First-principles data

## KAg₃Te₂(100) (C2/m), 15.7 Å thick
DFT (r2SCAN) results
mean distance to the nearest neighbour: 2.913 Å
distance between the film's outermost nuclei: 14.57 Å
shortest distance between two atoms: 2.671 Å

## VSe₅ (Cmcm), ultrathin sheet, 2-layer
r²SCAN+D3(BJ) results
mean distance to the nearest neighbour: 2.472 Å
height between the outermost atoms: 11.51 Å
mean spacing of the layers: 6.696 Å

## Ba₂NiGe(11-20) (R3m), 4.3 Å thick
DFT (r2SCAN) results
mean distance to the nearest neighbour: 2.651 Å
distance between the film's outermost nuclei: 2.511 Å
shortest distance between two atoms: 2.305 Å

## CaRh₂GaGe(100) (P4/nmm), 8.3 Å thick
DFT (r2SCAN) results
mean distance to the nearest neighbour: 2.557 Å
distance between the film's outermost nuclei: 6.346 Å
shortest distance between two atoms: 2.396 Å